## diamond cubic Si, Nb interstitial, charge +2, spin 3/2, about Td symmetry, nucleus: Si with 4 Si at 2.35 to 2.36 Å, 6.1 Å from the atom with the most spin, mean of 24 alike
HSE06 results
remark: sensitive to the k-mesh
net spin on the atom (in its Voronoi cell): 0.007 electrons
net s spin on the atom (in its PAW sphere): 0.001 electrons
net p spin on the atom (in its PAW sphere): 0.002 electrons

## N substituting for O at the 180° domain wall on (010) in ferroelectric orthorhombic (Pca2_1) Hf0.5Zr0.5O2, with the tetragonal pattern reversed and the polar layers in register, which is locally Pbca, cations ordered in planes that alternate along c, at +1% biaxial strain across the polar axis, charge -1, defect at (0.25, 0.25, 0.25) of the non-polar parent's cell, 4-fold O site, one defect per 53 Å² of wall
r2SCAN+rVV10 results
remark: not checked against measurements; uncorrected for its images' field, which can attract the wall
binding energy to the wall (positive if they attract): 0.021 eV
size of its energy difference between the two domains: 0.005 eV